Simulation summary

1. wurtz-stannite Ag₂CdSiS₄, biaxial ε∥ = +2.4%, (010) plane: DFT (r2SCAN) static εr 9.1
2. Ta₄NiAl (#97): EAM (force field) polycrystalline shear modulus in the Voigt-Reuss-Hill approximation 48.14 GPa, E_Hill 130.5 GPa, stiffness matrix element C11 232.7 GPa, stiffness matrix element C12 167.0 GPa, stiffness matrix element C13 110.7 GPa, stiffness matrix element C33 166.2 GPa
3. Na2GeBr4 (Cmmm): DFT (PBEsol) formation energy -1.26 eV atom⁻¹
4. NbSnS2Se2 (P-3m1): SG4 calculated electronic band gap 0.00 eV
5. LiRhSSe (#160): N12 wavenumber of the lowest-lying optical phonon at the Brillouin zone centre (negative if imaginary) 162.2 cm^-1
6. TaNi₂Ga (#123), at the lattice parameters of VNi₂Ga: DFT (PBEsol) electronic density of states near the Fermi level (within about 0.2 eV) 0.630 states/eV per atom, average vF 4.665 10⁵ m/s, Drude ħω_p (rms average over x, y and z) 6.583 eV, ωp (basal plane) 6.880 eV, unscreened plasma frequency along c 5.946 eV, product of resistivity and electron mean free path, averaged over directions 6.671 10⁻¹⁶ Ω m²
7. LaSiGe (#191): MACE-MPA-0 (machine-learned potential) stiffness matrix element C44 53.37 GPa, νH 0.359
8. B20 RuGe (#198): PET-OMat-S (machine-learned potential) wavenumber of the lowest-lying optical phonon at the Brillouin zone centre (negative if imaginary) 106.0 cm^-1